Calculated properties

We ran r2SCAN+U on CaMnO2 (space group Pmmn) and found that its energy above the convex hull is 19 meV/atom and its ρ_calc is 4.29 g/cm³. When Nb2Fe3Ga (space group P63/mmc) is calculated with r2SCAN, the C11 is 329 GPa, the C12 is 103 GPa, the C13 is 78.6 GPa, the C33 is 302 GPa and the C44 is 56.5 GPa. We ran r2SCAN on ScHfInAl (space group P4mm) (remark: metallic, and in good metals electrons carry most of the heat) and found that its Pugh ratio (K/G) is 1.79, its longitudinal wave velocity is 4.63 km s⁻¹, its shear wave velocity is 2.62 km s⁻¹, its Debye velocity is 2.91 km s⁻¹, its Debye characteristic temperature is 318 K and its minimum phonon thermal conductivity is 0.74 W/m·K. We ran r2SCAN on tetragonal Fe8Ni (space group No. 139) and found that its abs. cross section per particle volume (small sphere in water, 400–700 nm) is 16 μm²/μm³ and its abs. cross section per particle volume (small sphere in water, 700–1350 nm) is 5.4 μm²/μm³. We ran r2SCAN on CsCl-type SmCd and found that its net magnetisation without the 4f contribution is 0.49 μB per formula unit, its magnetisation excluding the 4f contribution is 0.11 T and its P(EF) in % without 4f magnetic moments is 33. We ran r2SCAN on tetragonal La3YSn12 (space group No. 123) and found that its ε2 at 0.5 eV excluding the intraband (Drude) term is 84, its ε2 at 0.75 eV excluding the intraband (Drude) term is 41, its ε2 at 1 eV excluding the intraband (Drude) term is 46, its ε2 at 1.25 eV excluding the intraband (Drude) term is 38, its ε2 at 1.5 eV excluding the intraband (Drude) term is 29 and its ε2 at 2 eV excluding the intraband (Drude) term is 23. When Ba2Zn3Al4Si (space group P-4m2) is calculated with r2SCAN, the ε2 at 0.5 eV excluding the intraband (Drude) term is 79, the ε2 at 0.75 eV excluding the intraband (Drude) term is 49, the ε2 at 1 eV excluding the intraband (Drude) term is 28, the ε2 at 1.25 eV excluding the intraband (Drude) term is 18, the ε2 at 1.5 eV excluding the intraband (Drude) term is 18 and the ε2 at 2 eV excluding the intraband (Drude) term is 23. We ran r2SCAN on monoclinic CaPdSn4 (space group No. 11) and found that its unscreened Drude plasma energy is 4.54 eV, its lowest bare plasma energy over all polarisations is 4.07 eV, its first (lowest) plasmon energy is 13.31 eV, its −ε1/ε2 at 633 nm is 0.70, its fraction of incident sunlight absorbed by an opaque specimen is 28 % and its luminous transmittance T_lum for a 10 nm thin film is 19 %.